Simulation summary

compound	case	theory	remark	result
bare Co(0001) surface	surface Co atom (bonded to 9 Co, and to N of the adsorbate; 0.1 Å above the adsorbate-free surface's top heavy atom; one of 3 alike) beside the adsorbed product of the step Ti(NMe2)4 → Ti(NMe2)3* + NMe2*, θ = 1.19 nm⁻²	r²SCAN on r²SCAN+rVV10 geometries	the product may have lower forms	Bader charge on Co in the ground state 0.17 e; final-state partial charge on Co from Bader analysis, including the charge of the core hole 0.04 e; Co atomic spin moment (ground state) 1.83 Bohr magnetons; local spin moment of Co in the presence of the core hole 0.52 Bohr magnetons; initial-state ΔBE(Co 2p3/2) range across like atoms (max − min) 0.07 eV
uncovered (111) face of CoSi₂ with a terminal silicon–cobalt–silicon trilayer	surface Co atom (bonded to 7 Si, and to Ti of the adsorbate; 0.5 Å below the adsorbate-free surface's top heavy atom) beside intact adsorbed TiI4, θ = 0.91 nm⁻²	r²SCAN on r²SCAN+rVV10 geometries	partly dissociated, with a bond stretched by over 18%; at best metastable, as a reacted form is lower	Bader charge on Co in the ground state -1.23 e; final-state partial charge on Co from Bader analysis, including the charge of the core hole -0.92 e